monoclinic Ag3Cl2F6Zr [C2/m, No. 12] by HSE06 → theoretical spin-resolved band gap (one channel) 4.27 eV
orthorhombic Bi2Rb2Zr [Ibam, No. 72] by r2SCAN+rVV10 → principal component of the electric field gradient at the rubidium site -1.53 ×10²¹ V/m², Rb quadrupolar asymmetry parameter ηQ 0.77, Rb quadrupolar coupling magnitude 4.94 MHz, Rb NQR frequency ν_NQR (highest line) 2.70 MHz, principal component of the electric field gradient at the zirconium site -6.54 ×10²¹ V/m², Zr quadrupolar asymmetry parameter ηQ 0.03